{"compound": "baddeleyite-type HfO₂", "system": "In on the Hf site (In_Hf), charge 0, spin 1/2, about C1 symmetry, nucleus: O with 2 Hf at 2.07 to 2.11 Å, 1 O at 2.33 Å and 1 In at 2.49 Å, with the most spin", "method": "r2SCAN on HSE06 geometries", "remark": "a lower, rearranged state exists", "¹⁷O CQ [MHz]": -10.3, "spin density integrated over the atom's Voronoi cell [electrons]": 0.566}
{"compound": "low quartz (SiO₂)", "system": "Ga on the Si site (Ga_Si), charge +1, spin 1, about C1 symmetry, nucleus: O with 1 Si at 1.61 Å and 1 Ga at 1.74 Å, 2.86 Å from the atom with the most spin", "method": "r2SCAN on HSE06 geometries", "remark": "HSE06, which gave the structure, may spread the hole too far", "¹⁷O CQ [MHz]": -4.82, "spin density integrated over the atom's Voronoi cell [electrons]": 0.156}
{"compound": "corundum (Al₂O₃)", "system": "defect pair of an O interstitial and an O interstitial (Oᵢ–Oᵢ), charge +2, spin 1, about C1 symmetry, nucleus: O with 4 Al at 1.87 to 1.99 Å, 2.41 Å from the atom with the most spin", "method": "r2SCAN on HSE06 geometries", "¹⁷O CQ [MHz]": 1.59, "spin density integrated over the atom's Voronoi cell [electrons]": 0.078}
{"compound": "InGaZnO₄", "space_group": "P2/m, monoclinic", "system": "F at an interstitial site (Fᵢ), Ga and Zn ordered in rows, charge +2, spin 3/2, about Cs symmetry, nucleus: O with 2 Ga at 1.84 to 2.09 Å and 1 Zn at 2.24 Å, 5.75 Å from the atom with the most spin, mean of 2 alike", "method": "r2SCAN on HSE06 geometries", "¹⁷O CQ [MHz]": -6.59, "spin density integrated over the atom's Voronoi cell [electrons]": 0.500}
{"compound": "ordered Hf₀.₅Zr₀.₅O₂", "space_group": "Pc, monoclinic", "system": "Ge on the Hf site (Ge_Hf), polar orthorhombic phase, Hf and Zr in alternate (001) planes, charge -1, spin 1/2, about C1 symmetry, nucleus: O with 1 Ge at 1.85 Å and 2 Zr at 2.06 to 2.21 Å, 1.85 Å from the atom with the most spin", "method": "r2SCAN on HSE06 geometries", "remark": "this charge is never the stable one", "¹⁷O CQ [MHz]": -4.24, "spin density integrated over the atom's Voronoi cell [electrons]": 0.042}
{"compound": "HfSiO₄", "space_group": "I4₁/amd, tetragonal", "system": "oxygen divacancy (V_O–V_O), charge +1, spin 1/2, about C2v symmetry, nucleus: O with 1 Si at 1.65 Å and 2 Hf at 2.10 to 2.25 Å, 3.81 Å from the atom with the most spin, mean of 2 alike", "method": "DD-PBE0 on HSE06 geometries", "remark": "the sign means little, as η is near 1", "¹⁷O CQ [MHz]": 3.43}